1. hexagonal Hf₆SnBi₂ (P6̄): rMS-RPBEl (remark: doubtful: it includes the strain energy of another functional's geometry) energy relative to the P-62m order with 50% unlike pairs 28.57 meV/atom